Computed values

Crystal; Space group; Functional; Result
Pr-Ag-In compound PrAg₂In; No. 225; r²SCAN; "colour CIELAB (L*) 79; colour CIELAB (a*) 0.00; colour CIELAB (b*) 8; colour CIELAB (C*) 8"
Ag2Au9Sb; P4/mmm; r²SCAN; "electrons per atom (filled shells, Sb 5p) 3.5; band centre from the Fermi level (filled shells, Sb 5p) -4.18 eV"
PdAuSe4; P2/m; r²SCAN; "nearest neighbours (Se–Se) 2.35 Å; nearest neighbours (Au–Se) 2.52 Å; nearest neighbours (Pd–Se) 2.54 Å"
palladium plutonium chloride (PdPuCl₆); No. 12; r²SCAN+rVV10; distance to the next valence band of its spin 0.09 eV
Ta4Mn3Fe; Pmmm; r²SCAN; states at the Fermi level 0.48 per eV per atom
lanthanum copper tin selenide (LaCuSnSe₃); No. 11; HSE06; calculated band gap 1.49 eV
C5H13KN2O9P2; P-1; r²SCAN+rVV10 shifted to the HSE06 gap; "refractive index at long wavelengths 1.61; electronic permittivity 2.58; refractive index at 589 nm 1.62; birefringence at long wavelengths 0.099; birefringence at 589 nm 0.106; Abbe number 55"
calcium nickel rhodium germanide (Ca₂NiRhGe₂); No. 115; r²SCAN; magnetic moment 0.15 μB per atom